wurtzite gallium nitride, pair made of a substitutional As impurity at the N site and a substitutional Mn impurity at the Ga site, charge +1, spin 3/2, about Cs symmetry, nucleus: Ga with 4 N at 1.93 to 1.95 Å, 3.29 Å from the atom with the most spin, mean of 2 alike
functional: DD-PBE0 on HSE06 geometries
remark: the isotropic part lacks core polarization
A_iso(⁶⁹Ga): 21.7 MHz
⁶⁹Ga anisotropic hyperfine parameter b (A∥ = a + 2b): 1.63 MHz